Simulation summary

[r²SCAN] W on Ga's site near the interface of amorphous Al2O3 on β-Ga2O3(-201), 2.3 Å from interface 1 on the β-Ga2O3 side (remark: one site in one model): (+3/+2) charge transition level above the VBM of β-Ga2O3 = 1.87 eV, (+2/+1) charge transition level above the VBM of β-Ga2O3 = 2.34 eV